crystal	space group	system	functional	near-Fermi-level density of states (DOS, window half-width ≈ 0.4 eV) [states/eV per atom]
Ca2AgZn3Sn4	P-4m2	-	HSE	0.204
hexagonal antiperovskite Ba₃NNa	-	neutral nitrogen vacancy, 30-atom cell	r²SCAN	0.844
Hf₂Se₈SnZr	P2/m	neutral tin-on-hafnium antisite defect (site 2 of 2), 24-atom cell	HSE06+D3(BJ)	0.143
CHf₈N₄	R-3m	oxygen dopant on a nitrogen site (site 2 of 2), 1 in 8	r²SCAN+D3(BJ)-ATM	0.429
Hf₃N	P6₃22	molybdenum dopant on a hafnium site, 1 in 18	mBEEF	0.561
BiPd₆Zr	P4/mmm	-	r²SCAN+SOC	0.405
AlAs₄GaSr₃	Cm	-	GGA-PBEsol	0.089
La₄Pd₃Pt	Pmm2	indium dopant on a palladium site (site 2 of 3), 16.7% In	r²SCAN	0.728